Calculated properties

Nb2AuAl [P4/mmm] / r2SCAN / reflectivity (450 nm) 50 % / reflectivity (550 nm) 53 % / reflectivity (633 nm) 57 % / reflectivity (650 nm) 58 %
CsRu2As2 [I4/mmm] / r2SCAN / reflectivity (450 nm) 40 % / reflectivity (550 nm) 41 % / reflectivity (633 nm) 38 % / reflectivity (650 nm) 37 %
Ni2InP [Pmmn] / r2SCAN / reflectivity (450 nm) 49 % / reflectivity (550 nm) 55 % / reflectivity (633 nm) 55 % / reflectivity (650 nm) 55 %
Zr3Nb2Ir3 [P63/mcm] / r2SCAN / reflectivity (450 nm) 54 % / reflectivity (550 nm) 56 % / reflectivity (633 nm) 55 % / reflectivity (650 nm) 56 %
Ti3Zn5 [I4/mmm] / r2SCAN / reflectivity (450 nm) 49 % / reflectivity (550 nm) 54 % / reflectivity (633 nm) 54 % / reflectivity (650 nm) 54 %
Ba2Pt4In3Bi [P-4m2] / r2SCAN / reflectivity (450 nm) 43 % / reflectivity (550 nm) 58 % / reflectivity (633 nm) 68 % / reflectivity (650 nm) 69 %
V6NiRu [Pm-3] / r2SCAN / reflectivity (450 nm) 62 % / reflectivity (550 nm) 64 % / reflectivity (633 nm) 68 % / reflectivity (650 nm) 68 %
Mn5SiP2 [Immm] / r2SCAN / reflectivity (450 nm) 46 % / reflectivity (550 nm) 48 % / reflectivity (633 nm) 53 % / reflectivity (650 nm) 53 %